First-principles data

Task: estimate the r2SCAN+rVV10 result for tetragonal HfTe4 (P4/mcc, #124).
Answer: lowest antisite pair formation energy 3.65 eV

Q: What does hybrid DFT (HSE06) give for Li2CdSnS4 (Pmn21)?
A: The lowest antisite pair formation energy is 0.29 eV.

Task: estimate the DFT (r2SCAN) result for cubic FeGa4 (Im-3m, #229).
Answer: lowest antisite pair formation energy 2.91 eV

Task: estimate the r2SCAN+rVV10 result for orthorhombic SrAg2GeS4 (I222, #23).
Answer: lowest antisite pair formation energy 0.90 eV

Q: What does r2SCAN+rVV10 give for monoclinic Al2Te3 (Cc, #9) (elements: metals) (remark: another defect is cheaper)?
A: The lowest antisite pair formation energy is 3.86 eV.

Task: estimate the DFT (r2SCAN) result for monoclinic AgRhS2 (P21/m, #11).
Answer: lowest antisite pair formation energy 3.72 eV

Q: What does r2SCAN+rVV10 give for sulvanite-type Cu3TaS4?
A: The lowest antisite pair formation energy is 3.35 eV.

Task: estimate the DFT (r2SCAN) result for tetragonal Co5Pt4 (I4/mmm, #139).
Answer: lowest antisite pair formation energy 0.22 eV